Computed values

compound & symmetry & system & theory & remark & result \\
\hline
hexagonal Zr$_{3}$Mn$_{3}$Ge$_{2}$Si & P$\bar{6}$2m & - & HSE06 & doubtful: it includes the strain energy of another functional's geometry & formation energy -0.61 eV per atom \\
La4Ir2Rh & C2/m & - & r2SCAN & - & volume 28.6 Å³ per atom \\
orthorhombic BaCu$_{2}$Te$_{2}$(010) slab & Pnma & 8.8 Å thick & BEEF-vdW & - & electron affinity 3.08 eV \\
tetragonal KNaS & P4/nmm & neutral V$_{K}$ defect, 24-atom supercell, referenced to the pure elements & AM05 & doubtful: it includes the strain energy of another functional's geometry & formation energy 2.94 eV \\
tetragonal Ni$_{2}$CuAl & I4/mmm & - & r2SCAN+SOC & - & density of states within about 0.4 eV of the Fermi level 0.375 states/eV per atom \\
USbAsO6 & Cm & sheet, 2 layers & rVV10+U & doubtful & ionization potential 5.63 eV \\
trigonal RuI$_{3}$ & P$\bar{3}$1m & - & HSE06 & - & largest spin moment on one atom 0.830 μB \\
BaLaBi & I4/mmm & - & r2SCAN+SOC & - & density of states within about 0.4 eV of the Fermi level 1.077 states/eV per atom \\
orthorhombic CaPt$_{2}$GaSi & Cmme & Zn$_{Pt}$ defect (5-fold site), 1 of 12 replaced & r2SCAN & - & substitution energy 1.55 eV \\
ZrPt6Al & P4/mmm & - & r2SCAN & - & lattice constant a 3.976 Å; lattice constant c 7.860 Å \\
monoclinic Cd$_{3}$Zn$_{3}$S$_{4}$Se$_{2}$ & Cm & - & r2SCAN & - & mean electron effective mass 0.15 electron masses \\
monoclinic AuAg$_{4}$In(100) slab & C2/m & 17.3 Å thick & r2SCAN & - & mean distance to the nearest neighbour 2.857 Å; distance between the film's outermost nuclei 15.81 Å; shortest distance between two atoms 2.830 Å \\
orthorhombic Pb$_{4}$SSe$_{2}$Te & Cmmm & neutral Pb$_{Te}$ defect, 32 atoms per supercell & PBEsol & - & net spin moment of the cell 0.096 μB; largest spin moment on one atom 0.022 μB \\
orthorhombic Zr$_{3}$AlN & Cmcm & Hf$_{Zr}$ defect (14-fold site), x_Hf = 5.56% & r2SCAN+SOC & - & density of states within about 0.4 eV of the Fermi level 0.542 states/eV per atom \\
HgZn4S2Te3 & Cm & - & HSE06 & - & lattice constant a 13.98 Å; lattice constant b 4.193 Å; lattice constant c 10.29 Å; density 5.782 g/cm³; mean distance to the nearest neighbour 2.475 Å; β of the conventional cell 120.0 ° \\
L12 TiPt$_{3}$ & Pm$\bar{3}$m & - & LDA & - & density of states within about 0.4 eV of the Fermi level 0.759 states/eV per atom \\
KCdSbCl6 & P312 & neutral Sb interstitial, 27-atom cell, from the pure elements & SOGGA11 & doubtful: it includes the strain energy of another functional's geometry & formation energy 3.37 eV \\
Si$_{2}$Te & - & 2D sheet & HSE06 & - & calculated widest gap near the Fermi level 0.294 eV; calculated gap between filled and empty levels 0.294 eV \\
hexagonal Hf$_{4}$SiN$_{3}$ & P6$_{3}$/mmc & - & PBEsol & - & density of states within about 0.4 eV of the Fermi level 0.363 states/eV per atom \\
La2Ir3RhGe4 & P-4m2 & neutral Ir-on-Ge antisite (site 3 of 3), 30-atom cell & r2SCAN+SOC & - & density of states within about 0.4 eV of the Fermi level 0.507 states/eV per atom \\
Nb3Te & Pm-3n & S substituting for Te, 1 in 16 & r2SCAN & - & lattice constant a 5.257 Å; mean distance from the doped site to its 12 nearest neighbours 2.882 Å; change in volume per atom -0.611 % \\
monoclinic K$_{4}$InBrCl$_{4}$ & Cm & - & r2SCAN+D3(BJ) & doubtful: it includes the strain energy of another functional's geometry & formation energy -1.98 eV per atom \\
tetragonal Ba$_{2}$Pt$_{3}$PdGe$_{4}$ & P$\bar{4}$m2 & neutral V$_{Pt}$ defect (4-fold site), 30 atoms per supercell & PBEsol & - & density of states within about 0.4 eV of the Fermi level 0.544 states/eV per atom \\
triclinic Mg$_{2}$Ag$_{4}$Ga$_{2}$OF$_{13}$ & P1 & dopants close together & HSE06 & doubtful: the reference from which the result counts may be unsound & interaction energy of the pair (negative for attraction) 0.265 eV \\
monoclinic TiCu$_{7}$Al$_{5}$ & C2 & neutral V$_{Al}$ defect (next to 5 Al, 8 Cu and 1 Ti), 26 atoms per supercell & r2SCAN & - & density of states within about 0.4 eV of the Fermi level 0.417 states/eV per atom \\
cubic LuPo(110) slab & Fm$\bar{3}$m & 10.9 Å thick & r2SCAN & - & surface energy 0.55 J/m² \\
monoclinic LaZnGa$_{3}$(001) slab & P2$_{1}$/m & 11.4 Å thick & PBEsol & - & mean distance to the nearest neighbour 2.615 Å; distance between the film's outermost nuclei 9.993 Å; shortest distance between two atoms 2.420 Å \\
1T-NbSe$_{2}$ & - & Ni$_{Nb}$ defect, x_Ni = 25% & r2SCAN & - & density of states within about 0.4 eV of the Fermi level 0.564 states/eV per atom \\
Pd3Zn2Al2 & R-3m & - & r2SCAN+rVV10 & - & density of states within about 0.2 eV of the Fermi level 0.242 states/eV per atom \\
tetragonal Ta$_{3}$V$_{2}$C$_{5}$(110) slab & I4/mmm & 8.7 Å thick & r2SCAN & - & mean distance to the nearest neighbour 2.067 Å; distance between the film's outermost nuclei 6.677 Å; shortest distance between two atoms 1.932 Å \\
monoclinic In$_{2}$TiF$_{6}$(010) slab & C2/m & 3.8 Å thick & PBEsol & - & ionization potential 6.80 eV \\
monoclinic CdZn$_{3}$Se$_{4}$ & Cm & Ga$_{Cd}$ defect, 1 of 4 replaced & r2SCAN & - & lattice constant a 15.16 Å; lattice constant b 4.066 Å; lattice constant c 7.102 Å; mean distance from the doped site to its 4 nearest neighbours 2.537 Å; change in volume per atom -0.232 % \\